MgZn5S3Se3 [P3m1, No. 156], (0001) biaxial strain, ε = -1.2% / r²SCAN (remark: without LO-TO splitting) / ω_max(Γ) 374 1/cm